Compound  System  Method  Remark  Result
amorphous indium zinc oxide (1:1 In:Zn) with one O replaced by F  site: O, original bonds: O–Zn 1.87 Å, O–Zn 1.95 Å, O–In 2.03 Å  HSE06 (relaxed in HSE06)  a learned potential made the glass; not checked against measurements; one site in one model  energy of reaction of ½F₂ with the oxygen vacancy of charge +2 to give a filled site of charge +1 (Fermi level at the bottom of the conduction band, negative if energetically favourable) -4.06 eV
the reactant complex of the gas-phase protolysis Pt(acac)2 + HCl → Pt(acac)Cl + Hacac  singlet; Hacac: acetylacetone (enol), acac: acetylacetonate  PBE0-D3(BJ)//ωB97X-D3(BJ)  not checked against measurements  enthalpy change from the free reactants at 298 K -31.0 kJ/mol
a-InGaZnO₄ (low density, 4.75 g/cc)  Zn atom (bonded to 4 O; 3.19 Å from the defect) at interstitial H (charge -1; as a hydroxyl; nearest metals In at 2.5 Å, Zn at 2.5 Å, In at 2.8 Å, Ga at 2.9 Å and In at 3.0 Å)  HSE06 on r2SCAN geometries  such values missed their lab check; a learned potential made the glass; metals trap two of the electrons, and in HSE06 such forms are almost never as stable as charge +1; the sign means little, as η is near 1  QCC C_Q for Zn-67 -18.4 MHz
gaseous Mg(vinyl)Cl  name: chloro(vinyl)magnesium  ωB97M-V//ωB97X-D3(BJ)  -  Mg 3s character of the added electron's orbital in the geometry-optimised anion 54 %; C 2p character of the added electron's orbital in the geometry-optimised anion 7 %; C 2s character of the added electron's orbital in the geometry-optimised anion 4 %; Cl 3p character of the added electron's orbital in the geometry-optimised anion 4 %; fraction of the relaxed anion's excess-electron orbital outside the occupied free-atom shells 29 %; rms radius of the anion orbital holding the extra electron after geometry relaxation 2.5 Å
atomic hydrogen occupying a subsurface interstice of the stepped Ir(211) facet  least tightly bound of 7 adsorbed H per cell (9.6 per nm²), incorporated at its most favorable site up to 2.15 Å into the slab, with the others kept on the surface  rev-vdW-DF2  -  H height above the topmost atoms of the clean surface -1.82 Å; distance from the hydrogen atom to its nearest iridium neighbor 1.77 Å; distance from H to its nearest H neighbor in the adlayer 2.98 Å; Bader charge of the hydrogen atom -0.03 e
bimolecular surface step on Al/Ni-terminated NiAl(110) that takes Ni(tmeda)Cl₂* + AlCl₃* to Ni(tmeda)Cl* + AlCl₄*  tmeda: tetramethylethylenediamine  harmonic transition-state theory on rev-vdW-DF2  this method missed its lab check on barriers; the path may rise further; a lower minimum lies just before the saddle; only an estimate, as no saddle converged; further bonds break past the saddle  base-10 logarithm of the per-site forward rate constant in s⁻¹ at 200 °C and unit coverages 7.8; base-10 logarithm of the per-site forward rate constant in s⁻¹ at 300 °C and unit coverages 8.5; base-10 logarithm of the per-site forward rate constant in s⁻¹ at 400 °C and unit coverages 9.0
transition structure for the gas-phase addition of CH₃C(O)OH to the CH₂SiH₂CH₂SiH₂ ring to form CH₃SiH₂CH₂SiH₂OC(CH₃)O  singlet path; second reactant: a molecular model of a carbosilane ring of two Si; surface modeled: a low-k organosilicate  ωB97X-D3(BJ)  -  r_Si–O (forming bond) 2.01 Å; MBO of the forming Si–O bond 0.58
amorphous In-Ga-Zn oxide (In:Ga:Zn = 2:2:1)  In atom (with a share of the trapped electrons; neighbours O at 2.06, 2.13 and 2.32 Å; nearest metal In at 2.83 Å; 2.84 Å from the defect) at interstitial H (charge -1; as a hydroxyl; nearest metals Ga at 2.4 Å, Zn at 2.4 Å, Ga at 2.6 Å, In at 2.8 Å and Zn at 2.9 Å)  HSE06 ΔSCF on r2SCAN geometries  not checked against measurements; a learned potential made the glass; it may ionize in a larger cell; metals trap two of the electrons, and in HSE06 such forms are almost never as stable as charge +1; without the cell's charged background, about 0.2 eV higher per unit of positive charge  core-electron binding energy shift ΔCEBE of In 3d from the In mean in the defect-free film -0.58 eV